formula, space group, system, theory, remark, result
amorphous indium-gallium oxide (1:5 In:Ga), -, "Ga atom (neighbours O at 1.87, 1.91, 1.91 and 1.95 Å; H at 1.74 Å; nearest metal Ga at 2.76 Å; 1.74 Å from the defect) at an O vacancy with two H 4.2 and 7.2 Å away (charge +2; as one H on metal and a hydroxyl; the missing O was bonded to 3 Ga; the metals nearest to the vacant site are Ga at 1.9 Å, Ga at 2.2 Å, Ga at 2.3 Å, Ga at 3.0 Å and Ga at 3.0 Å)", r2SCAN ΔSCF, "not checked against measurements; a learned potential made the glass; without the cell's charged background, about 0.2 eV higher per unit of positive charge", core-level Ga 2p binding-energy shift (relative to its element's mean in the defect-free film) 0.07 eV
amorphous In-Ga-Zn oxide (In:Ga:Zn = 5:1:6), -, "Ga atom (neighbours O at 1.84, 1.88, 1.88, 2.00 and 2.08 Å; nearest metal Zn at 2.98 Å), defect-free, quenched sample 5", r2SCAN ΔSCF, not checked against measurements; a learned potential made the glass, core-level Ga 2p binding-energy shift (relative to its element's mean in the defect-free film) -0.35 eV
amorphous Ga-Zn oxide (Ga:Zn = 1:2), -, "Ga atom (with a share of the trapped electrons; neighbours O at 1.89, 1.90 and 1.97 Å; nearest metal Zn at 2.47 Å; 3.17 Å from the defect) at interstitial H (charge -1; as a hydroxyl; nearest metals Zn at 2.5 Å, Ga at 2.5 Å, Zn at 2.6 Å, Zn at 2.7 Å and Zn at 3.0 Å)", HSE06 ΔSCF on r2SCAN geometries, "not checked against measurements; a learned potential made the glass; metals trap two of the electrons, and in HSE06 such forms are almost never as stable as charge +1; includes a lasting rearrangement of the glass; without the cell's charged background, about 0.2 eV higher per unit of positive charge", core-level Ga 2p binding-energy shift (relative to its element's mean in the defect-free film) -0.80 eV
a-SiO₂/a-InGaZnO₄ stack, -, Ga atom (bonded to 4 O at 1.82 to 1.90 Å; 3.8 Å from the defect's centre; 2.8 Å into the amorphous InGaZnO4 from the interface) at interstitial O (charge 0; 6.2 Å into the amorphous InGaZnO4 from the interface) in a stack, r2SCAN ΔSCF on HSE06 geometries, atoms' shifts narrowly missed their lab check; one small model of the interface; includes a wider rearrangement of the stack; atoms move off their sites, core-level Ga 2p binding-energy shift (relative to the mean line inside the amorphous InGaZnO4 without the defect) -0.05 eV
amorphous gallium-zinc oxide (2:1 Ga:Zn), -, "Ga atom (neighbours O at 1.80, 1.86, 1.87 and 1.89 Å; nearest metal Ga at 3.02 Å), pristine, quenched model 6", LAK ΔSCF on r2SCAN geometries, not checked against measurements; a learned potential made the glass, core-level Ga 2p binding-energy shift (relative to its element's mean in the defect-free film) 0.08 eV
rutile GeO₂, P4₂/mnm, "complex of gallium replacing germanium and silicon replacing germanium, charge -1, atom: Ga with 6 O at 1.95 Å, part of the defect", r2SCAN ΔSCF, "such values missed their lab check, which had only other elements", core-level Ga 2p binding-energy shift (relative to Ga on Ge's site at charge -1) 0.07 eV; initial-state part of the Ga 2p shift (relative to Ga on Ge's site at charge -1) 0.06 eV; final-state (screening) part of the Ga 2p shift (relative to Ga on Ge's site at charge -1) 0.01 eV
amorphous indium-gallium oxide (1:2 In:Ga), -, "Ga atom (with a share of the trapped electrons; neighbours O at 1.83, 1.92 and 1.98 Å; nearest metal Ga at 2.47 Å; 1.69 Å from the defect) at an O vacancy (charge 0; the missing O was bonded to 2 Ga; nearest metals Ga at 1.6 Å, Ga at 1.7 Å, Ga at 2.6 Å, In at 3.3 Å and In at 3.5 Å)", LAK ΔSCF on r2SCAN geometries, not checked against measurements; a learned potential made the glass, core-level Ga 2p binding-energy shift (relative to its element's mean in the defect-free film) -0.20 eV
Al₀.₂₅Ga₀.₇₅N(0001)–Al₂O₃ interface structure, -, Ga atom (bonded to 3 N at 1.97 to 2.02 Å; 1.9 Å from the defect's centre; 3.4 Å into the Al0.25Ga0.75N from the interface at the Ga face (0001) of Al0.25Ga0.75N) at an N vacancy (charge 0; spin moment 1 μB; 4.0 Å into the Al0.25Ga0.75N from the interface at the Ga face (0001) of Al0.25Ga0.75N) in a stack, HSE06 ΔSCF, atoms' shifts narrowly missed their lab check; one small model of the interface; the glass has partly ordered; the mean of any spin-split line, core-level Ga 2p binding-energy shift (relative to the same atom without the defect) -0.39 eV